compound; system; functional; remark; result
ZrO2 (polar orthorhombic Pca2₁) doped with Sc on 6.25% of the cation sublattice and charge-balanced by vacancies on 1.56% of O sites; (111) film at 0% biaxial strain, one quasi-random Zr30Sc2O63 cell, uniform polarization reversal through the tetragonal structure; PBEsol; not checked against measurements; "energy barrier to polarisation reversal, ΔE_b 30.2 meV per formula unit; ΔE between final and initial polarization states, E_final − E_initial, with dopants kept on their original sites 4.2 meV per formula unit; ferroelectric polarization P_s along c, half of the total reversal 2P_s 50.3 μC cm⁻²"
polar o-ZrO2 with 6.25% of the cations replaced by Ge; (111) film at -2% biaxial strain, one quasi-random Zr30Ge2O64 cell, lowest unconstrained path found for polarization reversal in 32 formula units; LDA; "not checked against measurements; the path passes a structure below both polar states; its saddle is one of uniform reversal"; energy barrier to polarisation reversal, ΔE_b 1.2 meV per formula unit
polar orthorhombic (Pca21) HfO2 with Sc on 3.12% of the cation sites and Nb on 3.12% of the cation sites; stress-free, one quasi-random Hf30ScNbO64 cell, uniform polarization reversal with oxygen crossing the cation planes, through Pbcm; HSE06 on r²SCAN+rVV10 geometries; not checked against measurements; energy barrier to polarisation reversal, ΔE_b 195.4 meV per formula unit
ZrO2 (polar orthorhombic Pca2₁) doped with Gd on 6.25% of the cation sublattice and charge-balanced by vacancies on 1.56% of O sites; (001) film at +1% biaxial strain, one quasi-random Zr30Gd2O63 cell, uniform polarization reversal with oxygen crossing the cation planes, through Pbcm; r2SCAN; not checked against measurements; "energy barrier to polarisation reversal, ΔE_b 164.2 meV per formula unit; ΔE between final and initial polarization states, E_final − E_initial, with dopants kept on their original sites 14.6 meV per formula unit; ferroelectric polarization P_s along c, half of the total reversal 2P_s 69.8 μC cm⁻²"
HfO2:(Ta,N) in the polar Pca2₁ phase, 6.25% cation-site Ta and 3.12% anion-site N; stress-free, one quasi-random Hf30Ta2O62N2 cell, uniform polarization reversal with oxygen crossing the cation planes, through Pbcm; PBEsol; not checked against measurements; "energy barrier to polarisation reversal, ΔE_b 166.2 meV per formula unit; ΔE between final and initial polarization states, E_final − E_initial, with dopants kept on their original sites 4.4 meV per formula unit; ferroelectric polarization P_s along c, half of the total reversal 2P_s 67.6 μC cm⁻²"
Zn/Ti co-substituted wurtzite GaN with cation-site fractions of 12.5% Zn and 12.5% Ti; stress-free, one quasi-random Ga36Zn6Ti6N48 cell, uniform polarization reversal through the layered hexagonal structure; HSE06 on r²SCAN+rVV10 geometries; not checked against measurements; energy barrier to polarisation reversal, ΔE_b 335.9 meV per formula unit
w-GaN with Zn at 18.8% of the metal sites and charge-balancing vacancies at 6.25% of the N sites; stress-free, one quasi-random Ga39Zn9N45 cell, lowest unconstrained path found for polarization reversal in 48 formula units; HSE06 on r²SCAN+rVV10 geometries; not checked against measurements; energy barrier to polarisation reversal, ΔE_b 86.7 meV per formula unit
polar orthorhombic (Pca21) Hf0.5Zr0.5O2 with Ca on 3.12% of the cation sites and compensating vacancies on 1.56% of the O sites; (001) film at -3% biaxial strain, one quasi-random Zr16Hf15CaO63 cell, uniform polarization reversal with the polar and spacer layers swapping roles; HSE06 on r²SCAN+rVV10 geometries; not checked against measurements; energy barrier to polarisation reversal, ΔE_b 57.5 meV per formula unit
wurtzite Al0.75Sc0.25N with Ga on 16.7% of the cation sites; (0001) film at +1% biaxial strain, one quasi-random Al28Sc12Ga8N48 cell, lowest unconstrained path found for polarization reversal in 48 formula units; HSE06 on r²SCAN+rVV10 geometries; not checked against measurements; energy barrier to polarisation reversal, ΔE_b 74.0 meV per formula unit
polar orthorhombic (Pca2_1) Hf0.5Zr0.5O2, Gd on 6.25% of cation sites, Sc on 6.25% of cation sites, compensating O vacancies on 3.12% of O sites; stress-free, one quasi-random Hf14Zr14Gd2Sc2O62 cell, uniform polarization reversal with oxygen crossing the cation planes, through Pbcm; r²SCAN+rVV10; "not checked against measurements; the polar phase is strongly distorted"; "energy barrier to polarisation reversal, ΔE_b 162.7 meV per formula unit; ΔE between final and initial polarization states, E_final − E_initial, with dopants kept on their original sites 36.0 meV per formula unit; ferroelectric polarization P_s along c, half of the total reversal 2P_s 72.9 μC cm⁻²"
HfO2 (polar orthorhombic Pca2₁) doped with Mg on 3.12% of the cation sublattice and charge-balanced by vacancies on 1.56% of O sites; (001) film at +3% biaxial strain, one quasi-random Hf31MgO63 cell, lowest unconstrained path found for polarization reversal in 32 formula units; LDA; "not checked against measurements; the path passes a structure below both polar states; its saddle is one of uniform reversal"; energy barrier to polarisation reversal, ΔE_b 12.3 meV per formula unit
polar orthorhombic (Pca21) ZrO2 with Gd on 6.25% of the cation sites and Ta on 6.25% of the cation sites; stress-free, one quasi-random Zr28Gd2Ta2O64 cell, uniform polarization reversal through the tetragonal structure; r2SCAN; "not checked against measurements; probably an upper bound"; energy barrier to polarisation reversal, ΔE_b 34.3 meV per formula unit
HfO2:(La,F) in the polar Pca2₁ phase, 12.5% cation-site La and 6.25% anion-site F; stress-free, one quasi-random Hf28La4O60F4 cell, uniform polarization reversal through the tetragonal structure; r²SCAN+rVV10; "not checked against measurements; the tetragonal structure is distorted"; "energy barrier to polarisation reversal, ΔE_b 73.5 meV per formula unit; ΔE between final and initial polarization states, E_final − E_initial, with dopants kept on their original sites 43.0 meV per formula unit; ferroelectric polarization P_s along c, half of the total reversal 2P_s 43.7 μC cm⁻²"
polar orthorhombic (Pca21) Hf0.5Zr0.5O2 with Ce on 3.12% of the cation sites; stress-free, one quasi-random Zr16Hf15CeO64 cell, uniform polarization reversal with oxygen crossing the cation planes, through Pbcm; LDA; not checked against measurements; "energy barrier to polarisation reversal, ΔE_b 146.8 meV per formula unit; ΔE between final and initial polarization states, E_final − E_initial, with dopants kept on their original sites 0.0 meV per formula unit; ferroelectric polarization P_s along c, half of the total reversal 2P_s 67.6 μC cm⁻²"
Mg/Ti co-substituted wurtzite GaN with cation-site fractions of 25% Mg and 25% Ti; stress-free, one quasi-random Ga24Mg12Ti12N48 cell, uniform polarization reversal through the layered hexagonal structure; HSE06 on r²SCAN+rVV10 geometries; not checked against measurements; energy barrier to polarisation reversal, ΔE_b 158.0 meV per formula unit
ZrO2 (polar orthorhombic Pca2₁) doped with Mg on 3.12% of the cation sublattice and charge-balanced by vacancies on 1.56% of O sites; (111) film at +1% biaxial strain, one quasi-random Zr31MgO63 cell, lowest unconstrained path found for polarization reversal in 32 formula units; HSE06 on r²SCAN+rVV10 geometries; "not checked against measurements; its saddle is one of uniform reversal"; energy barrier to polarisation reversal, ΔE_b 22.8 meV per formula unit
Zn/Ti co-substituted wurtzite AlN with cation-site fractions of 12.5% Zn and 12.5% Ti; stress-free, one quasi-random Al36Zn6Ti6N48 cell, lowest unconstrained path found for polarization reversal in 48 formula units; LDA; not checked against measurements; energy barrier to polarisation reversal, ΔE_b 78.7 meV per formula unit
Hf0.5Zr0.5O2 (polar orthorhombic Pca2₁) doped with La on 6.25% of the cation sublattice and charge-balanced by vacancies on 1.56% of O sites; (001) film at -2% biaxial strain, one quasi-random Hf15Zr15La2O63 cell, uniform polarization reversal with the polar and spacer layers swapping roles; HSE06 on r²SCAN+rVV10 geometries; not checked against measurements; energy barrier to polarisation reversal, ΔE_b 55.1 meV per formula unit
wurtzite ZnO with Mg on 50% of the cation sites; (0001) film at 0% biaxial strain, one quasi-random Zn24Mg24O48 cell, lowest unconstrained path found for polarization reversal in 48 formula units; PBEsol; not checked against measurements; energy barrier to polarisation reversal, ΔE_b 52.6 meV per formula unit
polar orthorhombic (Pca21) HfO2; (001) film at 0% biaxial strain, uniform polarization reversal with the polar and spacer layers swapping roles; PBEsol; not checked against measurements; "energy barrier to polarisation reversal, ΔE_b 82.9 meV per formula unit; ferroelectric polarization P_s along c, half of the total reversal 2P_s 54.4 μC cm⁻²"
Pca21-phase ZrO2 with silicon on 3.12% of its cation sites and charge-uncompensated vacancies on 3.12% of its O sites; stress-free, one quasi-random Zr31SiO62 cell, uniform polarization reversal with oxygen crossing the cation planes, through Pbcm; r2SCAN; not checked against measurements; "energy barrier to polarisation reversal, ΔE_b 141.8 meV per formula unit; ΔE between final and initial polarization states, E_final − E_initial, with dopants kept on their original sites 14.4 meV per formula unit; ferroelectric polarization P_s along c, half of the total reversal 2P_s 72.1 μC cm⁻²"
ZrO2:(Sc,F) in the polar Pca2₁ phase, 12.5% cation-site Sc and 6.25% anion-site F; stress-free, one quasi-random Zr28Sc4O60F4 cell, uniform polarization reversal through the tetragonal structure; HSE06 on r²SCAN+rVV10 geometries; not checked against measurements; energy barrier to polarisation reversal, ΔE_b 50.1 meV per formula unit
wurtzite Al0.75Sc0.25N with La on 8.33% of the cation sites; (0001) film at +3% biaxial strain, one quasi-random Al32Sc12La4N48 cell, lowest unconstrained path found for polarization reversal in 48 formula units; PBEsol; not checked against measurements; energy barrier to polarisation reversal, ΔE_b 42.9 meV per formula unit
Zn/Si co-substituted wurtzite AlN with cation-site fractions of 8.33% Zn and 8.33% Si; (0001) film at +3% biaxial strain, one quasi-random Al40Zn4Si4N48 cell, uniform polarization reversal through the layered hexagonal structure; r²SCAN+rVV10; not checked against measurements; "energy barrier to polarisation reversal, ΔE_b 249.1 meV per formula unit; ΔE between final and initial polarization states, E_final − E_initial, with dopants kept on their original sites 0.9 meV per formula unit; ferroelectric polarization P_s along c, half of the total reversal 2P_s 122.9 μC cm⁻²"
wz-GaN with a cation-site Y concentration of 8.33%; (0001) film at +1% biaxial strain, one quasi-random Ga44Y4N48 cell, uniform polarization reversal through the layered hexagonal structure; LDA; not checked against measurements; "energy barrier to polarisation reversal, ΔE_b 457.4 meV per formula unit; ΔE between final and initial polarization states, E_final − E_initial, with dopants kept on their original sites 0.3 meV per formula unit"
polar orthorhombic (Pca2_1) Hf0.5Zr0.5O2, La on 12.5% of cation sites, Ti on 6.25% of cation sites, compensating O vacancies on 3.12% of O sites; stress-free, one quasi-random Hf13Zr13La4Ti2O62 cell, uniform polarization reversal with oxygen crossing the cation planes, through Pbcm; PBEsol; "not checked against measurements; includes an atom's hop to another site"; "energy barrier to polarisation reversal, ΔE_b 175.7 meV per formula unit; ΔE between final and initial polarization states, E_final − E_initial, with dopants kept on their original sites 16.7 meV per formula unit; ferroelectric polarization P_s along c, half of the total reversal 2P_s 75.0 μC cm⁻²"
polar o-Hf0.5Zr0.5O2 with 6.25% of the cations replaced by Ce; (001) film at 0% biaxial strain, one quasi-random Hf15Zr15Ce2O64 cell, lowest unconstrained path found for polarization reversal in 32 formula units; r2SCAN; not checked against measurements; energy barrier to polarisation reversal, ΔE_b 39.8 meV per formula unit
wz-GaN with a cation-site Lu concentration of 8.33%; stress-free, one quasi-random Ga44Lu4N48 cell, lowest unconstrained path found for polarization reversal in 48 formula units; LDA; not checked against measurements; energy barrier to polarisation reversal, ΔE_b 105.7 meV per formula unit
wurtzite AlN with La on 16.7% of the cation sites; (0001) film at -2% biaxial strain, one quasi-random Al40La8N48 cell, uniform polarization reversal through the layered hexagonal structure; HSE06 on r²SCAN+rVV10 geometries; not checked against measurements; energy barrier to polarisation reversal, ΔE_b 475.2 meV per formula unit
hafnium-doped wurtzite GaN (18.8% of the cation sites) with 6.25% compensating cation vacancies; stress-free, one quasi-random Ga36Hf9N48 cell, lowest unconstrained path found for polarization reversal in 48 formula units; HSE06 on r²SCAN+rVV10 geometries; not checked against measurements; energy barrier to polarisation reversal, ΔE_b 59.7 meV per formula unit
wz-Al0.75Sc0.25N with a cation-site In concentration of 16.7%; stress-free, one quasi-random Al28Sc12In8N48 cell, lowest unconstrained path found for polarization reversal in 48 formula units; HSE06 on r²SCAN+rVV10 geometries; not checked against measurements; energy barrier to polarisation reversal, ΔE_b 72.3 meV per formula unit
wurtzite Al0.75Sc0.25N with charge-compensating vacancies on 4.17% of cation sites and 4.17% of N sites; stress-free, one quasi-random Al34Sc12N46 cell, lowest unconstrained path found for polarization reversal in 48 formula units; r2SCAN; not checked against measurements; energy barrier to polarisation reversal, ΔE_b 52.2 meV per formula unit